Q: What does GGA-PBEsol give for wurtzite GaN with Sc on 25% of the cation sites ((0001) film at +3% biaxial strain, one quasi-random Ga36Sc12N48 cell) (remark: not checked against measurements)?
A: The stiffened longitudinal acoustic velocity along c is 6.77 km s⁻¹.

Task: estimate the r²SCAN result for Zn and Zr co-doped wurtzite AlN (16.7% and 16.7% of cation sites, respectively) (unstressed, disorder represented by a single Al₃₂Zn₈Zr₈N₄₈ quasirandom cell).
Answer: stiffened longitudinal acoustic velocity along c 8.40 km s⁻¹

Task: estimate the GGA-PBEsol result for wurtzite AlN with Zn on 16.7% of the cation sites and Si on 16.7% of the cation sites ((0001) film at 0% biaxial strain, one quasi-random Al32Zn8Si8N48 cell) (remark: not checked against measurements).
Answer: stiffened longitudinal acoustic velocity along c 10.03 km s⁻¹

Q: What does HSE give for wurtzite Al₀.₆₇Sc₀.₃₃N with 8.33% Si on the cation sublattice and 8.33% C on the anion sublattice (unstressed, disorder represented by a single Al₂₈Sc₁₆Si₄C₄N₄₄ quasirandom cell)?
A: The stiffened longitudinal acoustic velocity along c is 8.94 km s⁻¹.